Calculated properties

Crystal; Space group; Theory; Result
Ag₄RuO₅; #2; r2SCAN; atomic volume 14 Å^3/atom
Sc₅C₂; #166; r2SCAN; formation energy from the elements -0.5 eV per atom
YMgCo₂; #10; r2SCAN; net magnetization 0.8 Bohr magnetons per atom
BeCdSn₂As₄; #121; r2SCAN+rVV10; formation energy from the elements -0.2 eV per atom